{"compound": "one strontium atom on an unsupported, defect-free monolayer of 1H-MoS2", "method": "HSE06+rVV10 on r²SCAN+rVV10 geometries", "remark": "not checked against measurements; assumes that the spin changes freely", "barrier to pass through the sheet from where it lands [eV]": 8.45}
{"compound": "AlN (wurtzite), Lu content 16.7% of cation sites", "system": "zero stress, single Al40Lu8N48 SQS, homogeneous polarization switching via the nonpolar h-BN-like phase", "method": "PBEsol", "remark": "the same calculation in r2SCAN+rVV10 missed its lab check; real films switch at far lower fields", "intrinsic coercive field from the path's steepest slope (forward) [MV/cm]": 21.0, "intrinsic coercive field from the path's steepest slope (backward) [MV/cm]": 20.8}
{"compound": "fragmentation of gaseous Bi(SH)3 into Bi(SH)2 and SH⁻ upon electron capture", "method": "CCSD(T)//ωB97X-D3(BJ)", "remark": "not checked against measurements", "thermochemical threshold energy at 0 K [eV]": 0.02}
{"compound": "gas-phase ion-pair formation e⁻ + Ti(NMe2)2(OH) → Ti(NMe2)(OH)⁺ + NMe2⁻ + e⁻", "method": "PBE0-D3(BJ)//ωB97X-D3(BJ)", "remark": "not checked against measurements", "thermochemical threshold energy at 0 K [eV]": 9.18}
{"compound": "4H-CSi", "system": "Sn atom occupying a C lattice site, 4H host, spin-1/2 defect on the hexagonal carbon lattice site, net charge +1", "method": "HSE06 (partly with r²SCAN force constants) + T-matrix", "remark": "not checked against measurements; the defect's scattering is probably a little low; a weak resonance can come from the cell's size; leaves out scattering by the defect's spin or reorientation; rough, as its electronic state depends on the k-points", "resonant phonon-scattering frequency [THz]": 3.5}
{"compound": "clean W(110)", "system": "surface W atom (bonded to 10 W, and to Ru of the adsorbate; level with the adsorbate-free surface's top heavy atom; one of 4 alike) beside the adsorbed product of the step RuCp2 → Ru(C5H5)* + C5H5*, adsorbate coverage of 0.88 per nm²", "method": "RPBE ΔSCF on r²SCAN+rVV10 geometries", "remark": "its lab check passed, but had no case like this; the product may have lower forms", "core-level W 4f7/2 binding energy (from the Fermi level, calibrated to one measured line) [eV]": 31.20, "core-level W 4f7/2 binding-energy shift (relative to the substrate's own line) [eV]": -0.19}
{"compound": "reaction 3 IrSi(s) + SiH3Cl(g) → 3/4 Ir4Si5(s) + 1/4 SiCl4(g) + 3/2 H2(g)", "method": "rev-vdW-DF2", "remark": "not checked against measurements", "electronic reaction energy [eV]": -0.57, "reaction free energy with each gas at 1 bar (200 °C) [eV]": -0.82, "reaction free energy with each gas at 1 bar (300 °C) [eV]": -0.86, "reaction free energy with each gas at 1 bar (400 °C) [eV]": -0.91}
{"compound": "gaseous ZnCl(NEtMe)", "system": "name: chloro(ethylmethylamido)zinc", "method": "ωB97M-V without VV10//ωB97X-D3(BJ)", "dipole moment [D]": 2.41}
{"compound": "amorphous In-Zn oxide (In:Zn = 1:2)", "system": "O atom (bonded to 2 In and 2 Zn; 2.99 Å from the defect) at an O vacancy holding two H (charge +2; as one H on metal and a hydroxyl; the missing O was bonded to 2 In and 2 Zn; nearest metals Zn at 2.0 Å, In at 2.1 Å, In at 2.6 Å, Zn at 3.0 Å and Zn at 3.0 Å)", "method": "r2SCAN", "remark": "such values missed their lab check; a learned potential made the glass", "quadrupole coupling C_Q of ¹⁷O [MHz]": -3.61, "field-gradient asymmetry η": 0.88}
{"compound": "non-crystalline HfO2", "system": "reaction Hf-O + H2O → Hf-OH + H-O of one molecule with one Hf-O bond, attack at the Hf of one HfO6 unit, on a typical 2.2 Å bond whose leaving O is shared by 4 Hf at 99°, 102° and 105° to it", "method": "r²SCAN+rVV10", "remark": "this method missed its lab check on reaction energies; a learned potential made the glass; other bonds change too; the search is unsure in glasses with a metal; the attacked bond doesn't fully break", "free energy of reaction (each gas at 1 bar, 25 °C) [eV]": 1.56, "free energy of reaction (each gas at 1 bar, 400 °C) [eV]": 2.21, "free energy of reaction (each gas at 1 bar, 900 °C) [eV]": 3.05}
{"compound": "bare TiC(100)", "system": "HfCl4 adsorbed on a full inhibitor layer of butanethiol (bound by BuSH → C4H9S* + H*; 2.5 per nm²), 1.21 nm² cell", "method": "optB88-vdW//r²SCAN+rVV10", "remark": "not checked against measurements", "molecular adsorption energy (negative if bound) [eV]": -2.54}
{"compound": "N-vacancy defect near the interface between Al2O3 and Al0.25Ga0.75N(0001)", "system": "4.0 Å into the Al0.25Ga0.75N from interface 1, the Ga face, (0001), of Al0.25Ga0.75N against Al2O3, total charge +2, reaction: H in the N vacancy → the vacancy + H on a nearby anion", "method": "HSE06 + transition-state theory with a kT/h prefactor", "remark": "one path at one site in one model; the products have a lower arrangement; not checked against measurements", "log10 of the zero-point-corrected reverse rate per second (at 125 °C)": 4.6, "log10 of the zero-point-corrected reverse rate per second (at 400 °C)": 8.2}